Calculated properties

Calculations on V_Si in zincblende SiGe (space group F-43m, #216) (an ordered alloy, charge +1, spin 1/2, about C3v symmetry, nucleus: Ge with 4 Si at 2.40 to 2.41 Å, 4.0 Å from the atom with the most spin, mean of 3 alike) with PBEsol on HSE06 geometries (remark: sensitive to the k-mesh; the isotropic part lacks core polarization) yield an isotropic ⁷³Ge hyperfine constant of -8.00 MHz and a ⁷³Ge axial hyperfine parameter b (defined by A∥ = a + 2b) of -1.90 MHz.
With DD-PBE0 on HSE06 geometries, we obtain for the V_Ge-V_Ge associate in Ge (at the measured lattice, charge -2, spin 1, about C2h symmetry, nucleus: Ge with 4 Ge at 2.45 to 2.46 Å, 6.19 Å from the atom with the most spin, mean of 4 alike) (remark: the ground state is unsure; probably depends on the cell's size; the isotropic part lacks core polarization) an isotropic ⁷³Ge hyperfine constant of -4.20 MHz and a ⁷³Ge axial hyperfine parameter b (defined by A∥ = a + 2b) of -0.31 MHz.